Task: estimate the r²SCAN result for an In atom (neighbours O at 2.09, 2.11, 2.13, 2.13 and 2.16 Å; nearest metal In at 3.28 Å; 4.83 Å from the defect) at an O vacancy (charge +1; the missing O was bonded to 1 In and 2 Zn; nearest metals In at 1.7 Å, Zn at 2.1 Å, Zn at 2.7 Å, In at 3.6 Å and In at 3.6 Å) in amorphous indium-zinc oxide (5:1 In:Zn) (remark: a learned potential made the glass; this form is never the stable one in HSE06).
Answer: l = 0 component of the spin population in the atom's PAW augmentation sphere 0.004 electrons, p contribution to the atom's net spin in its projector augmented-wave (PAW) sphere 0.003 electrons and d-projected spin population within the atomic PAW sphere 0.002 electrons

Task: estimate the r²SCAN result for an O atom (bonded to 2 Ga and 1 Zn; 3.90 Å from the defect) at interstitial H (charge +1; as a hydroxyl; nearest metals Ga at 2.4 Å, Zn at 2.5 Å, In at 2.7 Å, Ga at 2.8 Å and In at 3.1 Å) in amorphous InGaZnO4 (a-InGaZnO4) (remark: such values missed their lab check; a learned potential made the glass).
Answer: electric quadrupole coupling constant C_Q of the O-17 nucleus 5.23 MHz and quadrupolar asymmetry 0.45

Task: estimate the PBE0-D4//rev-vdW-DF2 result for solid Sn(C6H10NS2)2(C4H9)2 (C6H10NS2 has SMILES S=C([S-])N1CCCCC1, C4H9 has SMILES [CH2-]CCC) (molecular crystal, space group C2/c, 2 formula units per primitive cell) (remark: the same calculation in rev-vdW-DF2 missed its lab check on differences between like compounds).
Answer: electronic sublimation energy (no vibrational corrections) 163.8 kJ mol⁻¹, sublimation enthalpy at 298 K, estimated as the static lattice energy magnitude minus 2RT 158.9 kJ mol⁻¹ and D4 London dispersion contribution to the sublimation energy (no vibrations) 161.3 kJ mol⁻¹

Task: estimate the harmonic transition-state theory on rev-vdW-DF2 result for the elementary step NH3* + O* → NH2* + OH* on Al/Ni-terminated NiAl(110) (remark: this method missed its lab check on barriers).
Answer: base-10 logarithm of the per-site forward rate constant in s⁻¹ at 200 °C and unit coverages 4.4, base-10 logarithm of the per-site forward rate constant in s⁻¹ at 300 °C and unit coverages 5.7, base-10 logarithm of the per-site forward rate constant in s⁻¹ at 400 °C and unit coverages 6.6 and log10 of the site-normalized backward rate constant in s⁻¹ at unit coverages, 300 °C 10.1

Task: estimate the r2SCAN on HSE06 geometries result for substitutional Cr on the Hf site (Cr_Hf) in monoclinic hafnium oxide (charge +2, spin 1, about C1 symmetry, nucleus: O with 1 Cr at 1.65 Å and 2 Hf at 2.30 to 2.81 Å, 1.65 Å from the atom with the most spin) (remark: a lower, rearranged state exists).
Answer: e²qQ/h for ¹⁷O -1.40 MHz and spin-up minus spin-down electron count in the atom's Voronoi cell -0.076 electrons

Q: What does LAK on r2SCAN geometries give for an In atom (bonded to 6 O; to 5 O without the defect; 2.87 Å from the defect) at interstitial H (charge -1; as a hydroxyl; nearest metals Ga at 2.5 Å, Zn at 2.8 Å, In at 2.9 Å, Ga at 3.0 Å and Zn at 3.3 Å) in amorphous In-Ga-Zn oxide (In:Ga:Zn = 1:1:2) (remark: such values missed their lab check, which had only other elements; a learned potential made the glass; metals trap two of the electrons, and in HSE06 such forms are almost never as stable as charge +1; includes a lasting rearrangement of the glass)?
A: The ¹¹⁵In NMR quadrupolar coupling parameter C_Q is -202 MHz.

Q: What does transition-state theory on rev-vdW-DF2//r2SCAN+rVV10 give for the reaction Ru(EtCp)* + H2 → RuH* + EtCpH on methylated amorphous SiO2 (a model of SiOCH), with 2.8 Si-CH3 and 1.4 OH per nm², carrying the product of O-H* + Ru(EtCp)2 → O-Ru(EtCp)* + EtCpH (1.45 nm² supercell, gas pressure 10 Pa) (remark: not checked against measurements; one patch of a glass that a learned potential made; the precursor's own reaction is doubtful; the slab may have a lower form)?
A: The Ea for desorption of the gaseous product (Arrhenius, 250 °C) is 2.08 eV and the log10 of the desorption rate constant of the gaseous product in s⁻¹ at 250 °C is -1.0.

Q: What does PBEsol (partly with r2SCAN force constants) + T-matrix and Boltzmann transport give for substitutional Mg on the Ga site (Mg_Ga) in ZB gallium arsenide (charge -1, defect conc. 1E20 cm-3, w/o free-carrier scattering) (remark: the same calculation in r2SCAN missed its lab check on dopants that give free carriers)?
A: The mean rate of pure mass-difference scattering of phonons by defects at 0.5 THz is 0.0057 ns⁻¹, the mean rate of pure mass-difference scattering of phonons by defects at 1 THz is 0.11 ns⁻¹, the mean rate of pure mass-difference scattering of phonons by defects at 1.5 THz is 0.79 ns⁻¹, the mean rate of pure mass-difference scattering of phonons by defects at 2 THz is 4.8 ns⁻¹, the mean rate of pure mass-difference scattering of phonons by defects at 3 THz is 28 ns⁻¹ and the mean rate of pure mass-difference scattering of phonons by defects at 4 THz is 4.6 ns⁻¹.

Q: What does PBEsol + Boltzmann transport with a constant mean free path give for Rh6Sn4B (P63/mmc) (DFT-r2SCAN optimised crystal structure) (remark: the same calculation in r2SCAN missed its lab check; so anisotropic that a polycrystal's value can lie far from the mean)?
A: The apparent Hall density at T = 295 K based on the magnitude of the average RH is 0.977 ×10²² cm⁻³ and the Hall mobility per nm of mean free path at 295 K is 1.83 cm²/(V s).

Task: estimate the harmonic transition-state theory on optB88-vdW//rev-vdW-DF2 result for AlHI2(ads) → AlHI(ads) + I(ads) on Al-terminated γ-TiAl(110) (remark: the same calculation in rev-vdW-DF2 missed its lab check on barriers).
Answer: 200 °C forward rate constant, log10(k/s⁻¹) 10.2, 300 °C forward rate constant, log10(k/s⁻¹) 10.6, 400 °C forward rate constant, log10(k/s⁻¹) 10.9, log10 of the site-normalized backward rate constant in s⁻¹ at unit coverages, 300 °C 12.2 and log10 of the probability of reaction per surface impingement from the gas at 300 °C 0.0

Q: What does r2SCAN + spin-orbit coupling + Boltzmann transport with a constant relaxation time give for Ca4Ni4Ge3 (Cmcm) (crystal structure from r²SCAN, cell edges a, b, c in order of increasing length) (remark: the same calculation in r2SCAN missed its lab check on Hall coefficients for a constant mean free path; so anisotropic that a polycrystal's value can lie far from the mean)?
A: The normal Hall coefficient at 295 K (low field along a, negative for n-type conduction) is -15.3 ×10⁻¹⁰ m³/C, the 295 K ordinary Hall coeff. (low field, B along b, − for electrons, + for holes) is 1.95 ×10⁻¹⁰ m³/C, the weak-field ordinary Hall constant at 295 K for a c-axis field (positive if hole-like) is 0.982 ×10⁻¹⁰ m³/C and the direction-averaged ordinary low-field Hall coefficient RH at 295 K (negative for electrons) is -4.12 ×10⁻¹⁰ m³/C.

Q: What does ωB97M-V/SMD//B3LYP-D4 give for the hydrolysis of the Ge-H bond of GeH(SiH3)F-H (SiGe cluster model) in water (associative pathway in pure water, 3 extra explicit H2O) (remark: this method missed its lab check; the change with temperature is unreliable; ωB97M-V's barriers for Ge and SiGe are far above those from measured etch rates)?
A: The maximum Gibbs energy rise from the reactants or any minimum to a later transition state at 80 °C is 146.6 kJ mol⁻¹, the log10 of the reaction rate per bond in 1/s from the Eyring equation for pure water at 80 °C is -8.8, the maximum Gibbs energy rise from the reactants or any minimum to a later transition state at 160 °C is 159.8 kJ mol⁻¹ and the log10 of the reaction rate per bond in 1/s from the Eyring equation for pure water at 160 °C is -6.3.